crystal, space group, system, functional, result
cubic Laves phase TiCo2, -, "Cu atom occupying a Co lattice site, 1 in 16", SOGGA, substitution energy E_sub 0.66 eV
(010) NbWAl6 surface, C2/m, 5.8 Å film, AM05, density of states within about 0.2 eV of the Fermi energy 0.345 states/eV per atom
(100) YScSb surface, P4/nmm, 4.3 Å film, PBEsol, surface energy γ 1.29 J m-2
ilmenite NiTiO3, R-3, "V substituting for Ni, 1 in 8", PBEsol, substitution energy E_sub -3.05 eV